Calculations on a SnSe2/GaSe heterobilayer with HSE06 with r²SCAN's spin-orbit shift yield a calculated energy gap of GaSe of 2.98 eV and a calculated energy gap of SnSe2 of 1.45 eV.
With HSE06 with r²SCAN's spin-orbit shift, we obtain for ZrSeS on Mo0.75W0.25Te2 (remark: unreliable, as it has next to no gap) a calculated energy gap of Mo0.75W0.25Te2 of 1.33 eV and a calculated energy gap of ZrSeS of 1.38 eV.